With rVV10, we obtain for Mo₃Se₄Te₂ (Cm, No. 8) a mean atomic volume of 23.1 Å^3/atom.
Calculations on a neutral zirconium monovacancy (V_Zr) (13-fold site) in Zr₃Co₂Au (P4/mmm, No. 123) (24-atom cell, from the pure elements) with PBEsol yield a formation energy of 2.20 eV.
With PBEsol, we obtain for an aluminum-on-germanium substitution (Al_Ge) in LaIr₂SnGe (P4/nmm, No. 129) (1 in 8) a substitution energy E_sub of -0.02 eV.
Calculations on a (11-20) slab of RbLuO₂ (P6₃/mmc, No. 194) (8.5 Å film) with PBEsol yield a VBM depth below vacuum of 2.82 eV.
With PBEsol, we obtain for the (100) surface of Ag2GaBO4 (I-4) (9.7 Å film) an electron affinity of 4.85 eV.
With PBEsol+DMFT, we obtain for a neutral carbon monovacancy (v_C) (site 1 of 2) in Zr₄VC₂N₃ (Imm2, No. 44) (30-atom cell) a long-time d-shell moment in the paramagnet (maximum over sites) of 0.397 μB and a maximum short-time (τ = 0) d-shell moment of 1.817 μB.
With r2SCAN, we obtain for an aluminum-on-silicon substitution (Al_Si) in NpNi₂Si₂ (I4/mmm, No. 139) (1 in 16) (remark: doubtful: it includes the strain energy of another functional's geometry) a substitution energy E_sub of 0.20 eV.
Calculations on AgZn₂AlSe₄ (I-42m, No. 121) with HISS yield a theoretical largest spacing between adjacent energy levels near the Fermi level of 2.641 eV and a theoretical HOMO-LUMO energy gap ΔE_HL of 2.641 eV.
Calculations on B substituting for O (next to 1 Mg and 3 Nb) in Mg3Nb6O11 (P-3m1) (1 in 22) with PBEsol yield a substitution energy E_sub of 6.77 eV.
Calculations on Te substituting for In in wurtzite InSb (P63mc) (5.56% Te) with LDA (remark: doubtful) yield a total spin moment per cell of 0.257 μB and a highest spin magnetic moment among all atomic sites of 0.083 μB.
With HSE06, we obtain for a (11-20) slab of Y₃N₂ (R-3m, No. 166) (6.9 Å film) (remark: doubtful: it includes the strain energy of another functional's geometry) an E_surf of 1.33 J/m2.
Calculations on VIn4 (Im-3m) with r2SCAN yield a heat of formation of -0.02 eV per atom.
Calculations on a (110) slab of FeRh₂In (Fm-3m, No. 225) (8.7 Å film) with r2SCAN yield an avg. NN distance r_NN of 2.590 Å, a film thickness measured between the outermost atomic centers of 7.227 Å and a shortest interatomic contact of 2.546 Å.
Calculations on a (010) slab of Y₂RhSn (P2₁/m, No. 11) (7.7 Å film) with r2SCAN yield a WF of 3.36 eV.
Calculations on FePt₂ (I4/mmm, No. 139) with HSEsol yield a theoretical band gap of 0.00 eV.
With optB88-vdW, we obtain for HfZrSnS₆ (R3, No. 146) an electron effective mass m* of 0.57 m_e.